Compound, Symmetry, Case, Theory, Result
RhPt3, I4/mmm, -, vdW-DF2, density of states within about 0.2 eV of the Fermi level 2.243 states/eV per atom; mean Fermi velocity 2.866 10⁵ m/s
BaO4Br2, Ccce, -, BLYP+D3(BJ), lowest optical phonon at the zone centre (negative if imaginary) 50.22 cm⁻¹; mean electronic relative permittivity 3.457; long-wavelength refractive index (mean over directions) 1.859
orthorhombic PbSi₇C₂Ge₆, Imm2, uniaxially strained by +1.6% along [001], PBEsol, computed band gap 0.00 eV
cubic RhCo₃, Pm-3m, with the lattice vectors of Ir₃Rh, r2SCAN, mean distance to the nearest neighbour 2.710 Å; mean distance from the Co site to its 12 nearest neighbours 2.710 Å
rhombohedral Ga₂In₂P₃Sb, R3m, -, r2SCAN, volume 25.1 Å³/atom
orthorhombic Cd₂ZnMg₂O₅, Imm2, -, PBEsol, hole mass (harmonic mean over directions) 1.218 m_e; shear modulus (Hill average) 31.03 GPa; Young's modulus (Hill average) 85.50 GPa; highest zone-centre vibration of the computed cell 560.6 cm⁻¹; energy of mixing from Mg2Zn3O5 and Mg2Cd3O5 in the Imm2 structure 0.133 meV/atom; Poisson's ratio (Hill average) 0.378
trigonal HgAcO₆I, P312, +3% (10-10) biaxial strain, r²SCAN+rVV10, volume 15.9 Å³/atom
tetragonal Ag₂Ca₃Ge, P4/mmm, -, LDA, formation energy -0.45 eV/atom